DFT results

Task: estimate the HSE06-D3(BJ)//r2SCAN+rVV10 result for the reaction O-H* + WCl5 → O-WCl4* + HCl at a full inhibitor layer of acetic acid (bound by AcOH + OH* → C2H3O2* + H2O; 3.4 per nm²), less one molecule per cell, on amorphous SiO2 with 4.1 OH per 100 Å² of surface (in-plane cell area 1.45 nm²) (remark: not checked against measurements; one patch of a glass that a learned potential made; the slab has a lower form).
Answer: net reaction energy with reactants and products at infinite separation -0.22 eV

Q: What does HSE06-D3(BJ)//r2SCAN+rVV10 with a ωB97M-V cluster correction give for the etch step (*N)2(*NH)Si(OH) + HF(g) → (*N)(*NH)SiF(OH) + *NH (HF breaking the Si-N back bond (to *N)) on β-Si3N4(0001) with 6.0 NH2 and 6.0 NH per nm² (1.50 nm² cell) (remark: r2SCAN+rVV10 missed its lab check on barriers; a higher saddle may lie on the way)?
A: The activation energy from the adsorbed state is 2.00 eV, the transition-state energy minus the sum of the isolated reactant energies is 1.33 eV and the ΔE‡_rev is 1.17 eV.

Task: estimate the harmonic transition-state theory on optB88-vdW//rev-vdW-DF2 result for the SiH3CH2CHCH2* → CH2CHCH2* + SiH3* step on the Si-terminated IrSi(011) surface, indexed with b < a < c (remark: the same calculation in rev-vdW-DF2 missed its lab check on barriers; it probably has a faster way to split).
Answer: log₁₀(k_−1/s⁻¹), reverse step, per site with θ = 1 for each reacting adsorbate, T = 300 °C -8.8 and common logarithm of the reaction probability per molecule striking the surface from the gas at 300 °C -7.6

Q: What does ωB97M-V//r2SCAN+rVV10 give for the etch step Br2(g) → Br (on 1 O) + Br (on 1 Ti) (Br2 breaking its Br-Br bond) on clean rutile TiO2(110) surface (1.15 nm² slab cell) (remark: not checked against measurements; sensitive to the slab's thickness)?
A: The activation energy from the adsorbed state is 1.10 eV, the relative energy of the transition state, with the separated reactants as zero is 0.39 eV, the backward reaction barrier is 0.77 eV and the overall energy barrier (largest energy rise from any state to any later state) is 1.10 eV.

Task: estimate the r2SCAN+rVV10 result for wz-ZnO with a cation-site Mg concentration of 33.3% ((0001) epitaxial film, -1% biaxial strain, alloy modeled by one Zn32Mg16O48 SQS) (remark: not checked against measurements).
Answer: thickness-mode electromechanical coupling coefficient kt² 9.6 %

Task: estimate the ωB97M-V//ωB97X-D3(BJ) result for gaseous SiF2BrI (name: bromodifluoroiodosilane).
Answer: root-mean-square radius of the excess electron's orbital at the optimized anion geometry 2.4 angstrom

Q: What does harmonic transition-state theory on rev-vdW-DF2 give for the reaction SiHF3* → SiHF2* + F* on Si-terminated tetragonal WSi2(112) (remark: this method missed its lab check on barriers)?
A: The log10 kf(200 °C) in s⁻¹ is 3.5, the log10 kf(300 °C) in s⁻¹ is 4.9, the log10 kf(400 °C) in s⁻¹ is 5.9, the log₁₀(k_−1/s⁻¹), reverse step, per site with θ = 1 for each reacting adsorbate, T = 300 °C is -2.3 and the common logarithm of the reaction probability per molecule striking the surface from the gas at 300 °C is -8.5.

Q: What does PBEsol ΔSCF on r2SCAN+rVV10 geometries give for a Zr atom (in C6H18N3O3Zr; bonded to 3 N, and to 2 O of the surface) of the adsorbed product of the step O-Zr(NMe2)3* + O3 → O-Zr(NMe2)2(NMeCH2-OOOH)* (earlier: Zr(NMe2)4 binds at O-H and loses NMe2 as HNMe2) on hydroxylated monoclinic ZrO2(-111), with 4.5 bridging OH per nm² (coverage 0.75 per nm²) (remark: its lab check passed, but had no case like this; the product may have lower forms; less sure for a transition metal in a compound)?
A: The zirconium 3d5/2 core-electron binding energy shift (ΔCEBE) from the same level in the substrate is -0.66 eV.